At the r2SCAN-D4/SMD//B3LYP-D4 level, H3PO4-induced Si–N bond scission at the Si(NH2)2-NH unit of the silicon nitride model ring Si(NH2)2NH(SiH2NH) in water (3 further explicit waters, etchant at 1 mol/L, associative path) (remark: this method missed its lab check; in ωB97M-V/SMD it lies below a neighboring minimum, so is no barrier from that side) shows a Gibbs free energy of TS2 (2 H transfers) relative to the separated reactants at 25 °C of -54.9 kJ/mol.
According to optB88-vdW//rev-vdW-DF2, the reaction Br2* → 2 Br* on Si-terminated hexagonal MoSi2(10-11) (remark: the same calculation in rev-vdW-DF2 missed its lab check; no saddle, as the path falls straight to the products; a reactant or product has no intact minimum) has a top of the proposed energy profile, with the gas-phase reactant as the zero of energy of -1.00 eV.
According to LDA, wurtzite-structure Al0.75Sc0.25N with 12.5% of its cation sites occupied by La (stress-free, one quasi-random Al30Sc12La6N48 cell) has a c-axis longitudinal acoustic velocity with piezoelectric stiffening of 7.76 km s⁻¹.
According to r2SCAN on r2SCAN+rVV10 geometries, the reaction Si-H + H2S → Si-SH + H2 of one molecule with one Si-H bond in a-SiN:H with 20 at.% H (Si44N62H26 model) (at the bond with the lowest transition state found) (remark: barely checked against measurements; the glass is a bond-switching model; probably about 0.2 eV too low, to judge by coupled cluster on molecules) has a reaction barrier measured from the molecule's most stable state beside the bond of 1.90 eV.
According to r²SCAN, ZrO2 (polar orthorhombic, Pca2_1) co-doped with Al on 3.12% and Y on 3.12% of cation sites, with charge-compensating vacancies on 1.56% of the O sublattice (stress-free, one quasi-random Zr30AlYO63 cell) (remark: not checked against measurements) has a unit-cell dimension a of 5.293 Å, a b of 5.080 Å and a c of 5.113 Å.
At the r2SCAN+rVV10 level, the reaction SiH4(g) + H* → SiH3* + H2(g) (exchange with a surface group; the molecule's Si atom gives one of its own H atoms to the leaving group, and takes the surface's) at a surface Ga atom on H-covered (0001) surface of GaN (H on three top atoms in four, 1.05 nm² cell) shows a length of the newly formed Si-Ga bond in the product of 2.40 Å and a length of the newly formed Si-H bond in the product of 1.51 Å.
According to RPBE//rev-vdW-DF2, SiCl2I_ad → SiCl2_ad + I_ad on δ-Ni2Si (100) (Ni-terminated, axes b < a < c) (remark: not checked against measurements; a bond is so stretched that an adsorbate may be little more than its pieces) has a reaction energy relative to isolated adsorbed species, without coadsorbate interactions of -0.36 eV.
According to LC-ωPBE-D3(BJ)/SMD//B3LYP-D4 with no outer waters and a literature proton hydration energy, the formation of the [VO(OH)3(H2O)]⁻ anion by H⁺ release from aqueous [VO(OH)2(H2O)2] (remark: the same calculation in ωB97M-V/SMD missed its lab check; the method's mean absolute error on like measurements is 4.1 log units) has a pKa value at 25 °C of 8.3.
According to LAK + Boltzmann transport with a constant mean free path, hexagonal Ni2Ta9S6 (nickel tantalum sulfide) (#189) (r2SCAN structure) (remark: the same calculation in r2SCAN missed its lab check; so anisotropic that a polycrystal's value can lie far from the mean) has a low-field ordinary Hall constant at 295 K for a field applied along the a direction (positive if hole-like) of -9.17 ×10⁻¹⁰ m³/C, a weak-field ordinary Hall constant at 295 K for a c-axis field (positive if hole-like) of -9.42 ×10⁻¹⁰ m³/C and a directionally averaged low-field Hall coefficient R0 at T = 295 K of -9.26 ×10⁻¹⁰ m³/C.
At the RPBE ΔSCF on r2SCAN+rVV10 geometries level, an N atom (bonded to 3 O) of gaseous nitric acid (HNO3) (isolated molecule) shows a binding energy Eb of the nitrogen 1s level with respect to the vacuum level on a scale anchored to one measured peak of 413.99 eV and a XPS chemical shift of N 1s vs. N bonded to 3 H in NH3(g) of 8.47 eV.
At the r²SCAN level, O-deficient Si-doped monoclinic HfO2 (P21/c), 6.25% of cations replaced by Si and 1.56% of O sites vacant without charge compensation (stress-free, one quasi-random Hf30Si2O63 cell) (remark: not checked against measurements) shows a ΔE vs. Pca2_1 of -64.0 meV per formula unit.
According to PBE0-D3(BJ)/SMD//B3LYP-D4, aqueous-phase scission of the silicon–oxygen bond in Si(OSiH3)(OH)F-OSiH3 (a molecular model for SiO2) by HF (3 further explicit waters, etchant at 1 mol/L, associative path) (remark: this method missed its lab check) has a free energy of the pre-reaction complex with respect to the isolated reactants at 25 °C of 18.2 kJ/mol, a G_rel of the 1st TS (Si–F formation with 2-fold H transfer, 25 °C, separated reactants as reference) of 48.2 kJ/mol, a ΔG(INT1, adduct) at 25 °C relative to separated reactants of 27.5 kJ/mol, a Gibbs free energy of the second transition state (H transfer) relative to the separated reactants at 25 °C of 37.3 kJ/mol, a Gibbs energy ΔG of the 2nd intermediate (addition complex) relative to the infinitely separated reactants at 25 °C of 39.5 kJ/mol and a relative Gibbs energy of TS3 (Si-O scission, 25 °C, separated reactants = 0) of 48.7 kJ/mol.
At the ωB97M(2) with measured sublimation enthalpies level, the reaction IrCl(CO)3(g) + 1/2 [AlI3]2(g) → Ir(s) + AlClI2(g) + 3 CO(g) + 1/2 I2(g) (remark: the same calculation in ωB97M-V missed its lab check) shows an enthalpy change of the reaction at 298 K of 2.36 eV.
At the harmonic transition-state theory on rev-vdW-DF2 level, the elementary step RuOF* → RuO* + F* on N-covered Ru(0001) with 5.9 preadsorbed N atoms per nm² (1.02 nm² cell) (remark: this method missed its lab check on clean surfaces' barriers; the barrier may be too high, as the path starts above the reactants' lowest state) shows a log₁₀ of the forward rate constant kf (s⁻¹) at 200 °C of 1.2, a log₁₀ of the forward rate constant kf (s⁻¹) at 300 °C of 3.1, a log₁₀ of the forward rate constant kf (s⁻¹) at 400 °C of 4.4 and a log10 of the backward rate constant in site⁻¹ s⁻¹ at 300 °C and unit coverages of 1.4.
According to PBE0-D3(BJ)//ωB97X-D3(BJ), gaseous MnCl3 (name: manganese trichloride) (remark: not checked against measurements) has an IP_vert of 10.82 eV, an adiabatic IP (cation undergoes rearrangement) of 10.39 eV, an EA_v of 3.80 eV, an electron affinity E(optimized neutral) − E(optimized anion) of 4.48 eV and a vertical electron detachment energy of the anion of 5.06 eV.
At the r2SCAN+rVV10 level, ZrO2:Si,Sn (6.25 and 6.25 cat%, respectively) in the monoclinic P21/c phase (stress-free, one quasi-random Zr28Si2Sn2O64 cell) (remark: not checked against measurements; the monoclinic phase is strongly distorted; a more distorted form of the stress-free monoclinic phase is lower) shows a tr(ε∞)/3 of 4.74.